Calculated properties

Crystal	System	Functional	Remark	¹⁷O quadrupole coupling constant (C_Q) [MHz]	Asymmetry parameter η of the electric field gradient tensor
a-InGaZnO4 (cooling rate 3 K/ps)	O atom (bonded to 1 In, 1 Ga and 2 Zn; 2.91 Å from the defect) at an O vacancy holding one H (charge +1; as H on metal; the missing O was bonded to 1 In, 1 Ga and 2 Zn; nearest metals Zn at 1.8 Å, In at 2.2 Å, Zn at 2.3 Å, Zn at 3.0 Å and Ga at 3.1 Å)	DFT-r2SCAN	such values missed their lab check; a learned potential made the glass	-1.39	0.81